When Co substitution for Al at the (101)[010] symmetric tilt GB in CuAl2 (θ phase) (1 solute atom per 0.92 nm²) is calculated with RPBE (remark: not checked against measurements; a lower structure of the clean boundary exists), the minimum segregation energy over all sites, relative to a substitutional site in bulk CuAl2 (negative if bound) is -0.94 eV.
We ran DFT (r2SCAN) on Cu substituting for Al at the metastable form of the coincidence interface of Al-terminated θ-CuAl2(001) with N-terminated WC-type TaN(0001) (antisite coverage of 1 per 1.08 nm², lattice matching 3:15 (surface cells), θ = 15°, ε(TaN) = 0.1%, -3.7%) (remark: not checked against measurements; an idealized interface, with no sites tried inside the TaN; the clean interface may be only metastable; a lower structure may exist) and found that its minimum segregation energy over all sites, relative to a substitutional site in bulk CuAl2 (negative if bound) is -0.82 eV.
We ran r2SCAN+rVV10 on Cl substituting for Al at the coincidence interface of Al-terminated θ-CuAl2(001) with two sheets of graphene (substituting on the most open Al site, one solute atom per 1.08 nm², matched at 3:20 surface cells, rotated by 15°, graphene strained by 3.5% and -0.4%) (remark: not checked against measurements; an idealized interface, with no sites tried inside the graphene; the solute relaxes over 1 Å off that site) and found that its energy change on moving the solute from a substitutional site in bulk CuAl2 to the segregation site is -2.18 eV.
We ran DFT (r2SCAN) on Cu substituting for Al at the coincidence interface of Al-terminated θ-CuAl2(001) with Ti(0001) (substituting on the most open Al site, one antisite atom per 1.08 nm², matched at 3:15 surface cells, rotated by 15°, Ti strained by 0.1% and -3.6%) (remark: not checked against measurements; an idealized interface, with no sites tried inside the Ti; the partner has distorted; may not be fully relaxed; the host has moments that may be an artifact; the interface was relaxed in a higher electronic state; the antisite atom relaxes over 1 Å off that site) and found that its energy change on moving the solute from a substitutional site in bulk CuAl2 to the segregation site is -0.08 eV.
When P substituting for Al at the coincidence interface of Al-terminated θ-CuAl2(001) with TiN(001) (solute replacing Al, d = 1.8 Å from the interface plane, solute density 1/0.72 nm⁻², coincidence cell 1:4, twist 0°, ε(TiN) = 0.3%, 0.3%) is calculated with DFT (r2SCAN) (remark: not checked against measurements; an idealized interface, with no sites tried inside the TiN; the solute relaxes over 1 Å off that site), the energy change on moving the solute from a substitutional site in bulk CuAl2 to the segregation site is -0.37 eV.
When Cu substituting for Al at the coincidence interface of Al-terminated θ-CuAl2(001) with O-terminated α-quartz SiO2(0001) (substituting for Al 3.1 Å from the interface plane, one antisite atom per 1.08 nm², matched at 3:5 surface cells, rotated by 15°, SiO2 strained by 3.5% and -0.4%) is calculated with DFT (r2SCAN) (remark: not checked against measurements; an idealized interface, with no sites tried inside the SiO2; the partner has distorted; a lower structure may exist; the antisite atom relaxes over 1 Å off that site), the energy change on moving the solute from a substitutional site in bulk CuAl2 to the segregation site is -0.16 eV.